Sc₃RhNi₂Ge₃ (Amm2, no. 38) by r2SCAN -> volume 15.7 Å³ per atom